DFT results

SnHgRb$_2$Se$_4$ (I$\bar{4}$2m) by HSE06 -> formation energy -0.83 eV/atom
Ni$_4$Sr$_2$Si$_3$ (I$\bar{4}$m2) by OFR2 (remark: doubtful: it includes the strain energy of another functional's geometry) -> formation energy -0.34 eV/atom
IrMg$_2$Ca (Cmcm) by vdW-DF2 -> atomic volume 23.1 A^3/atom
PdCuCo$_{10}$ (P$\bar{6}$m2) by EAM (force field) -> atomic volume 11.6 A^3/atom
Ti5Al11 (P4mm) by PBEsol -> atomic volume 15.5 A^3/atom
FeCaSi$_2$ (Cmcm) by r²SCAN -> magnetization M 0.00 μ_B/atom
Ti4RuAu (P4/mmm) by SCAN -> atomic volume 15.9 A^3/atom
SiGe$_4$C$_3$ (I$\bar{4}$2m), +3% biaxial strain in the (100) plane by rSCAN -> strain energy 21.13 meV per atom, mean in-plane stress σ$_∥$ (positive = tensile) 7.973 GPa
InLiGeS$_4$ (I$\bar{4}$) by PBEsol -> bulk modulus B 27 GPa
Ga3PAs2 (P-3m1), on the lattice of In3PAs2 by GFN1-xTB (tight binding) -> C44 31.13 GPa, polycrystalline Poisson's ratio ν (Hill average) 0.320, polycrystalline longitudinal sound velocity 4.349 km/s, transverse wave speed c$_T$ in a polycrystalline solid 2.238 km/s, θ$_D$ from the mean sound velocity 277.2 K
IrCu5 (P4/mmm) by PBEsol -> formation energy 0.09 eV/atom
C$_6$H$_{12}$N$_3$OP (R3m), at 2 GPa by PBEsol+D3(BJ) -> conduction-band effective mass 0.97 mₑ
ScLaOSe$_2$ (P4/nmm), on the lattice of LaInOSe2 by r²SCAN -> average nearest-neighbor distance ⟨d$_{NN}$⟩ 2.491 Å, mean distance d$_{avg}$ of the 6 nearest atoms from the Sc site 2.825 Å
GaCoNi$_2$O$_6$ (R3), +2% biaxial strain in the (0001) plane by HSE06 -> largest atomic spin magnetic moment 1.635 Bohr magnetons
CHF3 (P63), at 3 GPa by HSE06+D3 (remark: doubtful) -> direction-averaged hole mass m$_h$ (harmonic mean) 7.465 mₑ
ZnRb$_2$S$_2$ (Ibam) by PET-OMAD-S (machine-learned potential) -> lowest ω$_{opt}$(Γ) (< 0 if imaginary) 57.88 cm⁻¹
GaPtV (Cmcm), -4.5% uniaxial strain along [010] by HSE06 (remark: doubtful) -> strain energy 24.20 meV per atom
Cu$_4$SiGeS$_6$ (P1) by GW (G0W0 from r2SCAN) -> theoretical energy band gap 1.16 eV
NbSn$_2$TiS$_8$ (P3m1) by rVV10 -> DOS near E$_F$ (about ±0.4 eV) 0.309 states/eV per atom, Hill-averaged shear modulus G$_H$ 23.85 GPa, E$_{VRH}$ 59.78 GPa, C11 130.7 GPa, C12 32.87 GPa, C13 14.31 GPa
Sr2BiSbO2S3 (P-1), P-1 order with 60% unlike pairs by HSE06 -> atomic volume 22.8 A^3/atom
H4MnO2Cl2 (C2/m), -3% uniaxial strain along [001] by LDA+U (remark: not the ground state) -> direction-averaged hole mass m$_h$ (harmonic mean) 1.317 mₑ, largest atomic spin magnetic moment 4.508 Bohr magnetons
CoCsS$_2$ (R3m) by PBEsol+DMFT -> maximum long-time d-shell magnetic moment in the paramagnetic phase 0.050 Bohr magnetons, largest unscreened (instantaneous) d-shell local moment 1.287 Bohr magnetons
Ta$_3$B$_2$ (P4/mbm) by r2SCAN+SOC -> DOS near E$_F$ (about ±0.2 eV) 0.256 states/eV per atom
Pb$_3$SiSe (Imma), on the lattice of Ba3SiSe by r²SCAN -> average nearest-neighbor distance ⟨d$_{NN}$⟩ 2.985 Å, average distance from the Pb site to the atoms in its nearest-neighbour shell 3.221 Å
SnTiCa$_2$O$_6$ (Fm$\bar{3}$m) by r2SCAN+rVV10 (remark: doubtful) -> conduction-band effective mass 2.25 mₑ
MgLi2GeS4 (I-42m) by r²SCAN -> Hill-averaged shear modulus G$_H$ 20.06 GPa, E$_{VRH}$ 52.35 GPa, C11 66.34 GPa, C12 43.74 GPa, C13 33.59 GPa
SnTeS$_4$ (P2/m) by N12 -> conduction-band effective mass 0.51 mₑ
TiGa2 (Cmmm), +1.2% uniaxial strain along [010] by r²SCAN -> a-axis length 3.846 Å, b 12.29 Å, unit-cell edge length c 3.944 Å, density ρ 6.677 g/cc, average nearest-neighbor distance ⟨d$_{NN}$⟩ 2.663 Å, shortest Ti–neighbor distance in the first coordination shell 2.677 Å
ZrCo3 (Pm-3m) by r²SCAN -> atomic volume 12.9 A^3/atom
YGdO$_4$ (Cm), on the lattice of LuYO4 by PBEsol -> magnetization M 1.17 μ_B/atom
MgZn3STe3 (Amm2), -2% uniaxial strain along [100] by HSE06 -> a-axis length 4.188 Å, b 8.561 Å, unit-cell edge length c 12.24 Å, density ρ 4.809 g/cc, average nearest-neighbor distance ⟨d$_{NN}$⟩ 2.552 Å, shortest Zn–neighbor distance in the first coordination shell 2.432 Å
InPt$_2$Np$_2$ (P4/mbm) by MACE-MPA-0 (machine-learned potential) (remark: not the ground state) -> formation energy -0.48 eV/atom